Relaxed structures from a DFT study of CHF3 adsorbed on bare Si0.5Ge0.5(100), with buckled dimers (p(2×2))

They can include metastable forms and reference structures, such as a clean host or a free molecule. Learned potentials proposed many of the starting structures, and made any amorphous part.

A slab (CF3Ge28H17Si28), relaxed in r2SCAN+rVV10 with the first 32 atoms held:
77
Lattice="11.0667 0 0 0 11.0667 0 0 0 27" pbc="T T F"
H 3.598 0.842 5.015
H 9.121 0.841 5.006
H 4.704 1.916 5.021
H 10.257 1.954 5.036
H 0.807 3.582 5.037
H 6.372 3.599 5.017
H 1.93 4.685 5.029
H 7.483 4.721 5.046
H 9.133 6.326 5.044
H 3.584 6.371 5
H 4.724 7.489 5.036
H 10.237 7.505 5.044
H 0.831 9.102 5.049
H 6.342 9.119 5.042
H 1.928 10.234 5.017
H 7.467 10.225 5.018
Ge 2.767 0 5.959
Ge 8.3 0 5.959
Si 0 2.767 5.959
Ge 5.533 2.767 5.959
Ge 2.767 5.533 5.959
Si 8.3 5.533 5.959
Si 0 8.3 5.959
Si 5.533 8.3 5.959
Si 1.383 1.383 7.343
Ge 6.917 1.383 7.343
Si 4.15 4.15 7.343
Ge 9.683 4.15 7.343
Si 1.383 6.917 7.343
Si 6.917 6.917 7.343
Ge 4.15 9.683 7.343
Ge 9.683 9.683 7.343
Si 2.71 2.83 8.672
Si 0.042 5.526 8.702
Ge 5.546 5.516 8.724
Ge 2.772 8.253 8.741
Si 8.242 8.327 8.686
Si 5.538 11.061 8.717
Ge 0.008 0.03 8.765
Ge 8.35 2.715 8.787
Ge 4.093 1.404 9.978
Ge 9.64 6.915 9.973
Si 1.417 9.675 10.049
Si 1.352 4.149 10.138
Si 6.954 4.134 10.056
Si 9.734 1.38 10.24
Ge 4.185 6.9 10.229
Ge 6.888 9.687 10.176
Ge 5.534 2.769 11.402
Si 8.276 5.542 11.351
Ge 11.054 8.315 11.392
Si 2.763 11.053 11.354
Si 0.041 2.77 11.575
Ge 2.732 5.492 11.627
Si 5.541 8.306 11.641
Ge 8.345 11.053 11.653
Si 1.485 1.336 12.835
Si 4.065 9.746 12.844
Ge 9.616 4.209 12.869
Si 7.021 6.88 12.853
Ge 6.992 1.531 13.032
Ge 4.072 3.984 13.036
Ge 1.455 7.08 13.022
Si 9.636 9.507 12.986
Si 4.863 0.714 13.638
Si 6.188 4.842 13.649
Si 0.634 10.372 13.598
Si 10.391 6.31 13.662
Ge 3.119 2.193 14.527
Ge 7.908 3.325 14.546
Ge 8.653 7.818 14.49
Ge 2.387 8.904 14.474
F 3.033 5.632 15.91
F 4.966 6.627 15.902
C 3.899 6.321 16.666
H 3.437 7.231 17.048
F 4.315 5.528 17.656

A slab (CF3Ge28H17Si28), relaxed in r2SCAN+rVV10 with the first 32 atoms held:
77
Lattice="11.0667 0 0 0 11.0667 0 0 0 27" pbc="T T F"
H 3.598 0.842 5.015
H 9.121 0.841 5.006
H 4.704 1.916 5.021
H 10.257 1.954 5.036
H 0.807 3.582 5.037
H 6.372 3.599 5.017
H 1.93 4.685 5.029
H 7.483 4.721 5.046
H 9.133 6.326 5.044
H 3.584 6.371 5
H 4.724 7.489 5.036
H 10.237 7.505 5.044
H 0.831 9.102 5.049
H 6.342 9.119 5.042
H 1.928 10.234 5.017
H 7.467 10.225 5.018
Ge 2.767 0 5.959
Ge 8.3 0 5.959
Si 0 2.767 5.959
Ge 5.533 2.767 5.959
Ge 2.767 5.533 5.959
Si 8.3 5.533 5.959
Si 0 8.3 5.959
Si 5.533 8.3 5.959
Si 1.383 1.383 7.343
Ge 6.917 1.383 7.343
Si 4.15 4.15 7.343
Ge 9.683 4.15 7.343
Si 1.383 6.917 7.343
Si 6.917 6.917 7.343
Ge 4.15 9.683 7.343
Ge 9.683 9.683 7.343
Si 2.71 2.83 8.672
Si 0.041 5.524 8.701
Ge 5.545 5.516 8.724
Ge 2.772 8.252 8.74
Si 8.242 8.327 8.686
Si 5.54 11.063 8.717
Ge 0.008 0.029 8.765
Ge 8.349 2.715 8.788
Ge 4.094 1.406 9.98
Ge 9.64 6.914 9.971
Si 1.417 9.674 10.048
Si 1.35 4.146 10.137
Si 6.953 4.136 10.057
Si 9.733 1.378 10.24
Ge 4.186 6.902 10.228
Ge 6.891 9.69 10.177
Ge 5.539 2.769 11.409
Si 8.276 5.541 11.352
Ge 11.049 8.316 11.388
Si 2.765 11.053 11.352
Si 0.042 2.764 11.576
Ge 2.728 5.494 11.622
Si 5.54 8.311 11.64
Ge 8.348 11.052 11.659
Si 1.484 1.323 12.832
Si 4.062 9.746 12.846
Ge 9.621 4.209 12.865
Si 7.021 6.888 12.851
Ge 6.992 1.525 13.039
Ge 4.058 3.986 13.042
Ge 1.457 7.087 13.016
Si 9.645 9.504 12.985
Si 4.861 0.711 13.645
Si 6.175 4.853 13.634
Si 0.645 10.358 13.612
Si 10.395 6.313 13.653
Ge 3.107 2.185 14.526
Ge 7.892 3.346 14.521
Ge 8.662 7.819 14.49
Ge 2.404 8.885 14.5
F 8.615 0.11 15.903
F 10.561 1.078 15.86
C 9.515 0.765 16.65
H 9.079 1.671 17.072
F 9.95 11.005 17.602

A slab (CF3Ge28H17Si28), relaxed in r2SCAN+rVV10 with the first 32 atoms held:
77
Lattice="11.0667 0 0 0 11.0667 0 0 0 27" pbc="T T F"
H 3.598 0.842 5.015
H 9.121 0.841 5.006
H 4.704 1.916 5.021
H 10.257 1.954 5.036
H 0.807 3.582 5.037
H 6.372 3.599 5.017
H 1.93 4.685 5.029
H 7.483 4.721 5.046
H 9.133 6.326 5.044
H 3.584 6.371 5
H 4.724 7.489 5.036
H 10.237 7.505 5.044
H 0.831 9.102 5.049
H 6.342 9.119 5.042
H 1.928 10.234 5.017
H 7.467 10.225 5.018
Ge 2.767 0 5.959
Ge 8.3 0 5.959
Si 0 2.767 5.959
Ge 5.533 2.767 5.959
Ge 2.767 5.533 5.959
Si 8.3 5.533 5.959
Si 0 8.3 5.959
Si 5.533 8.3 5.959
Si 1.383 1.383 7.343
Ge 6.917 1.383 7.343
Si 4.15 4.15 7.343
Ge 9.683 4.15 7.343
Si 1.383 6.917 7.343
Si 6.917 6.917 7.343
Ge 4.15 9.683 7.343
Ge 9.683 9.683 7.343
Si 2.71 2.83 8.672
Si 0.041 5.524 8.701
Ge 5.545 5.516 8.724
Ge 2.772 8.252 8.74
Si 8.241 8.328 8.686
Si 5.539 11.063 8.718
Ge 0.008 0.03 8.765
Ge 8.349 2.715 8.787
Ge 4.094 1.407 9.981
Ge 9.64 6.914 9.971
Si 1.417 9.674 10.048
Si 1.35 4.146 10.137
Si 6.954 4.136 10.057
Si 9.732 1.378 10.24
Ge 4.185 6.901 10.228
Ge 6.89 9.69 10.177
Ge 5.539 2.771 11.409
Si 8.276 5.542 11.351
Ge 11.049 8.316 11.388
Si 2.765 11.054 11.352
Si 0.041 2.764 11.577
Ge 2.727 5.494 11.623
Si 5.54 8.311 11.64
Ge 8.348 11.051 11.659
Si 1.483 1.323 12.834
Si 4.061 9.746 12.847
Ge 9.62 4.208 12.864
Si 7.021 6.888 12.851
Ge 6.99 1.524 13.039
Ge 4.058 3.985 13.043
Ge 1.456 7.086 13.016
Si 9.644 9.504 12.985
Si 4.859 0.711 13.646
Si 6.175 4.853 13.635
Si 0.644 10.358 13.612
Si 10.393 6.311 13.654
Ge 3.105 2.185 14.529
Ge 7.891 3.345 14.52
Ge 8.661 7.818 14.489
Ge 2.403 8.884 14.501
F 8.58 0.089 15.899
F 10.538 1.033 15.875
C 9.473 0.746 16.651
H 9.041 1.665 17.049
F 9.881 10.999 17.625

A slab (CF3Ge28H17Si28), relaxed in r2SCAN+rVV10 with the first 32 atoms held:
77
Lattice="11.0667 0 0 0 11.0667 0 0 0 27" pbc="T T F"
H 3.598 0.842 5.015
H 9.121 0.841 5.006
H 4.704 1.916 5.021
H 10.257 1.954 5.036
H 0.807 3.582 5.037
H 6.372 3.599 5.017
H 1.93 4.685 5.029
H 7.483 4.721 5.046
H 9.133 6.326 5.044
H 3.584 6.371 5
H 4.724 7.489 5.036
H 10.237 7.505 5.044
H 0.831 9.102 5.049
H 6.342 9.119 5.042
H 1.928 10.234 5.017
H 7.467 10.225 5.018
Ge 2.767 0 5.959
Ge 8.3 0 5.959
Si 0 2.767 5.959
Ge 5.533 2.767 5.959
Ge 2.767 5.533 5.959
Si 8.3 5.533 5.959
Si 0 8.3 5.959
Si 5.533 8.3 5.959
Si 1.383 1.383 7.343
Ge 6.917 1.383 7.343
Si 4.15 4.15 7.343
Ge 9.683 4.15 7.343
Si 1.383 6.917 7.343
Si 6.917 6.917 7.343
Ge 4.15 9.683 7.343
Ge 9.683 9.683 7.343
Si 2.71 2.83 8.671
Si 0.042 5.525 8.701
Ge 5.546 5.516 8.724
Ge 2.772 8.253 8.741
Si 8.241 8.328 8.686
Si 5.538 11.063 8.719
Ge 0.007 0.029 8.764
Ge 8.349 2.715 8.787
Ge 4.091 1.406 9.982
Ge 9.64 6.914 9.97
Si 1.416 9.675 10.048
Si 1.352 4.147 10.137
Si 6.953 4.134 10.057
Si 9.733 1.378 10.239
Ge 4.188 6.902 10.229
Ge 6.888 9.687 10.176
Si 8.277 5.542 11.349
Ge 5.537 2.769 11.409
Ge 11.051 8.314 11.389
Si 2.763 11.05 11.355
Si 0.043 2.765 11.574
Ge 2.734 5.492 11.622
Si 5.541 8.309 11.645
Ge 8.343 11.053 11.653
Si 1.485 1.333 12.837
Si 4.059 9.745 12.846
Ge 9.616 4.202 12.862
Si 7.023 6.881 12.851
Ge 6.989 1.525 13.036
Ge 4.068 3.989 13.045
Ge 1.465 7.085 13.015
Si 9.644 9.514 12.983
Si 4.861 0.707 13.648
Si 6.189 4.843 13.646
Si 10.409 6.297 13.648
Si 0.647 10.364 13.602
Ge 3.115 2.19 14.53
Ge 7.907 3.325 14.541
Ge 8.679 7.807 14.467
Ge 2.399 8.893 14.493
F 5.307 7.353 15.91
F 5.787 9.473 15.894
C 5.768 8.368 16.66
H 6.77 8.146 17.027
F 4.911 8.57 17.662
